Computed values

| formula | symmetry | functional | cell length a [Å] | unit cell dimension c [Å] |
|---|---|---|---|---|
| rhombohedral Sc-Pt-Zn-Ga compound ScPt2Zn2Ga2 | R-3m | r²SCAN | 4.355 | 20.79 |